Calculated properties

[DFT-HSE06] BaCu₂V₂O₈ (No. 122): largest magnitude of the magnetisation integrated over one Cu-centred atomic sphere = 0.75 Bohr magnetons
[DFT-r2SCAN] Ta₂ReBe₂ (No. 127): number of interstitial electrons per formula unit = 0.89
[DFT-r2SCAN] Zr2MoPd (P4/mmm): elastic shear modulus = 45.8 GPa, E = 125 GPa, Poisson's ratio σ = 0.36, D_calc = 8.62 g/cc, bulk modulus (K) = 151 GPa, universal anisotropy index (5G_V/G_R + K_V/K_R − 6) = 0.53
[r²SCAN+rVV10] TlSn₂Br₅ (No. 140), recoil-free γ-ray resonance absorption by tin-119: Sn isomer shift relative to CaSnO₃ or SnO₂ = 3.97 mm/s, Mössbauer quadrupole splitting of tin = -1.03 mm/s, V_zz(Sn) = 11.5 ×10²¹ V/m², Sn-site field-gradient asymmetry parameter = 0.69
[DFT-r2SCAN] ScTiCoRu (P4mm), 99Ru Mössbauer spectrum: Ru isomer shift relative to Ru metal = 0.02 mm/s, Ru quadrupole coupling constant = 0.21 mm/s, V_zz(Ru) = 2.67 ×10²¹ V/m², Ru-site field-gradient asymmetry parameter = 0.00
[r²SCAN+rVV10] Ba₄RhO₂ (No. 63): unscreened Drude plasma energy = 2.15 eV, lowest principal unscreened plasma frequency = 0.93 eV, percentage of solar radiation absorbed by an opaque slab = 62 %, daylight transmission at 10 nm thickness = 36 %, spectral extent of optical hyperbolicity = 0.41 eV, mean imaginary part of the interband dielectric function from 800 to 2500 nm = 5.3
[DFT-r2SCAN] SrIrTeO₆ (No. 163): elastic shear modulus = 46.2 GPa, E = 121 GPa, Poisson's ratio σ = 0.31, D_calc = 6.51 g/cc, bulk modulus (K) = 94.0 GPa, universal anisotropy index (5G_V/G_R + K_V/K_R − 6) = 0.92
[DFT-r2SCAN] Hf₂RhGa₂ (No. 12): ε_1 at 633 nm = -3.8, imaginary permittivity ε″ at 633 nm = 18
[DFT-r2SCAN] LaPO (No. 63): elastic shear modulus = 43.9 GPa, E = 111 GPa, Poisson's ratio σ = 0.27, D_calc = 5.41 g/cc, bulk modulus (K) = 78.7 GPa, universal anisotropy index (5G_V/G_R + K_V/K_R − 6) = 0.24
[DFT-r2SCAN] Cu₈Au (No. 139): elastic stiffness C11 = 252 GPa, elastic stiffness C12 = 93.0 GPa, elastic stiffness C13 = 144 GPa, elastic stiffness C33 = 201 GPa, elastic stiffness C44 = 80.8 GPa, elastic stiffness C66 = 29.6 GPa
[DFT-r2SCAN] La₂Pd₄GaSn (No. 164): spectral extent of optical hyperbolicity = 0.00 eV, mean imaginary part of the interband dielectric function from 800 to 2500 nm = 25
[DFT-r2SCAN] Na₂CrV₂Se₆ (No. 12): atomic volume = 22.0 A^3/atom